1. Ge5STe4 (010) surface (Cm), 4.1 Å film: GGA-PBEsol avg. NN distance rNN 2.653 Å, film thickness t from the outermost nuclear positions 2.391 Å, minimum distance between any two atoms 2.397 Å
2. Ag2BrCl (P4/mmm): vdW-DF-cx volume per atom 22 A^3/atom